Computed values

Q: What does WC give for ZnCd3Te2Se2 in Cmm2 (remark: doubtful: it includes the strain energy of another functional's geometry)?
A: The mixing enthalpy with respect to P-43m ZnCd3Te4 and P-43m ZnCd3Se4 is 14.98 meV atom⁻¹.

Task: estimate the WC result for ZnCd3TeSe3 in R3m (remark: doubtful: it includes the strain energy of another functional's geometry).
Answer: mixing enthalpy with respect to P-43m ZnCd3Te4 and P-43m ZnCd3Se4 11.58 meV atom⁻¹